Calculations on substitutional nitrogen (NSi) in diamond cubic Si (space group Fd-3m) (charge 0, spin 1/2, about C3v symmetry, nucleus: Si with 4 Si at 2.32 to 2.35 Å, 2.32 Å from the atom with the most spin, mean of 3 alike) with PBEsol on HSE06 geometries yield a Voronoi atomic spin population ρ of 0.027 electrons. Calculations on a vacancy of Si in 4H-SiC (space group P63mc) (4H polytype, charge -3, spin 1/2, on the quasi-cubic site of Si, about Cs symmetry, nucleus: Si with 4 C at 1.84 to 1.90 Å, 1.84 Å from the atom with the most spin) with PBEsol on HSE06 geometries (remark: a mean over unlike nuclei or directions) yield a Voronoi atomic spin population ρ of 0.015 electrons. Calculations on an oxygen interstitial (O_{i}) in monoclinic HfO2 (space group P21/c) (charge +1, spin 1/2, about C1 symmetry, nucleus: Hf with 7 O at 2.05 to 2.26 Å, 3.22 Å from the atom with the most spin) with DD-PBE0 on HSE06 geometries yield a Voronoi atomic spin population ρ of -0.002 electrons.